Calculated properties

transition-state theory on optB88-vdW//r2SCAN+rVV10 predicts that (1,3-cyclohexadiene)(p-cymene)ruthenium adsorbed on a-Si<sub>3</sub>N<sub>4</sub> with an areal density of 4.3 per nm² for NH<sub>2</sub> and 4.3 per nm² for NH (surface cell area 1.16 nm²) (remark: not checked against measurements; one patch of a glass that a learned potential made; the slab has a lower form) has an Arrhenius parameter E<sub>a</sub> of molecular desorption at 250 °C of 1.09 eV, a decadic logarithm of the molecular desorption rate constant in s⁻¹ at 150 °C of 5.3, a decadic logarithm of the molecular desorption rate constant in s⁻¹ at 250 °C of 7.8, a decadic logarithm of the molecular desorption rate constant in s⁻¹ at 350 °C of 9.5 and a decadic logarithm of the molecular desorption rate constant in s⁻¹ at 450 °C of 10.7. DFT-r2SCAN predicts that an O atom (bonded to 2 Ga and 1 Zn; 3.14 Å from the defect) at interstitial H (charge -1; as a hydroxyl; nearest metals Ga at 2.4 Å, Zn at 2.5 Å, Zn at 2.5 Å, Zn at 2.6 Å and Zn at 3.0 Å) in a-Ga-Zn-O (cation ratio Ga:Zn = 1:2) (remark: not checked against measurements; a learned potential made the glass; it may ionize in a larger cell; metals trap two of the electrons, and in HSE06 such forms are almost never as stable as charge +1; without the cell's charged background, about 0.2 eV higher per unit of positive charge; with the core hole its sign may differ) has an O 1s BE shift (initial state only) vs. mean O BE of the defect-free film of 0.10 eV and an O 1s BE shift (initial state only, same atom, defective minus pristine) of -0.12 eV. rev-vdW-DF2 with HSE06 band edges predicts that an Al-on-C substitution (AlC) in silicon carbodiimide nitride (Si<sub>2</sub>CN<sub>4</sub>) (space group No. 41) (using elemental reference phases for the atomic chemical potentials) (remark: not converged with the cell's size; not checked against measurements) has a midgap formation energy of 1.62 eV and a q minimizing the formation energy E<sub>f</sub>(q) at E<sub>F</sub> = E<sub>g</sub>/2 above the VBM of -1 e. r2SCAN+rVV10 predicts that the reaction Ta-O + HF → Ta-F + H-O of one molecule with one Ta-O bond in amorphous Ta<sub>2</sub>O<sub>5</sub> network (in the product state for one representative 2.07 Å Ta–O bond, attacked Ta initially coordinated by 6 O, leaving O by 3 Ta at 106° and 106° to that bond) (remark: a learned potential made the glass; other bonds change too; the attacked bond doesn't fully break) has a partial charge of the attacked tantalum from Bader analysis of 2.96 e, a net Bader charge on the departing O of -1.31 e, a Bader effective charge of the F atom originating from the molecule of -0.78 e and a Bader charge of the transferred hydrogen of 0.65 e. LC-ωPBE-D3(BJ)/SMD//B3LYP-D4 gives the aqueous-phase hydrolysis of the Ge-Si linkage by water in the GeF<sub>3</sub>-SiH<sub>3</sub> cluster representing SiGe (3 additional explicit water molecules, pure water, associative mechanism) (remark: this method missed its lab check; the change with temperature is unreliable; ωB97M-V's barriers for Ge and SiGe are far above those from measured etch rates) a log10 of the Eyring rate constant per bond (s⁻¹) in pure water at 80 °C of -16.2 and a log10 of the Eyring rate constant per bond (s⁻¹) in pure water at 160 °C of -12.3. r2SCAN+rVV10 gives wurtzite Al<sub>0.83</sub>Sc<sub>0.17</sub>N doped with 4.17% La on the cation sites (fully relaxed, one Al<sub>38</sub>Sc<sub>8</sub>La<sub>2</sub>N<sub>48</sub> SQS, uniform switching through the layered hexagonal (P6_3/mmc) structure) an average volume per cation in the transition-state structure of 21.59 Å³, an axial ratio c/a at the transition state of 1.273 and a calculated VBM–CBM gap (at the transition state) of 2.4 eV. r2SCAN+rVV10 on rescaled rev-vdW-DF2 geometries predicts that C absorbed interstitially below the stepped Ir(211) surface (C in its lowest-energy position at depths up to 2.15 Å, 1.4 atoms nm⁻²) (remark: the same calculation in rev-vdW-DF2 missed its lab check on pure metals) has an absorption energy (C referenced to gas-phase CH<sub>4</sub> − 2 H<sub>2</sub>, negative = exothermic) of 2.57 eV and an E<sub>rel</sub> with respect to C_ads of 1.24 eV. LAK on r2SCAN geometries gives an In atom (with a share of the trapped electrons; neighbours O at 2.11, 2.16, 2.26 and 2.28 Å; nearest metal In at 2.72 Å; 4.43 Å from the defect) at interstitial H (charge -1; as a hydroxyl; nearest metals Ga at 2.3 Å, In at 2.5 Å, In at 2.5 Å, In at 2.8 Å and Ga at 2.9 Å) in amorphous multicomponent oxide with In, Ga and Zn cations in a mole ratio of 3:1:1 (remark: such values missed their lab check, which had only other elements; a learned potential made the glass; it may ionize in a larger cell; metals trap two of the electrons, and in HSE06 such forms are almost never as stable as charge +1; includes a lasting rearrangement of the glass) a C_Q(¹¹⁵In) of -299 MHz and an EFG tensor asymmetry of 0.51.